Calculated properties

compound; space group; experimental value; theory; remark; result
rutile O2Sn; -; band gap 3.6 eV (n-type); HSE; -; calculated smallest direct band-gap energy Eg,dir 2.92 eV
ordered Ga0.5Al0.5Se; P-3m1; -; HSE06+D3; -; "calculated smallest direct band-gap energy Eg,dir 2.45 eV; crystal density 4.46 g/cm³; formation energy ΔEcp relative to the most competing phases 52 meV per atom"
vacancy-ordered double perovskite Rb2PdCl6; Fm-3m; -; HSE; -; "calculated smallest direct band-gap energy Eg,dir 2.59 eV; crystal density 3.16 g/cm³; formation energy ΔEcp relative to the most competing phases -49 meV per atom"
NdP3SeTh; P21/m; -; HSE; 4f levels left out; calculated smallest direct band-gap energy Eg,dir 0.33 eV
BaITe; C2/m; -; HSE; -; calculated smallest direct band-gap energy Eg,dir 1.08 eV
AuCl3Rb; C2/m; -; HSE; -; "calculated smallest direct band-gap energy Eg,dir 2.33 eV; crystal density 3.93 g/cm³; formation energy ΔEcp relative to the most competing phases -7 meV per atom"
LaOF; Fddd; -; GGA-PBEsol; -; calculated smallest direct band-gap energy Eg,dir 4.64 eV
Al5CuSe8; F-43m; -; HSE; -; calculated smallest direct band-gap energy Eg,dir 1.72 eV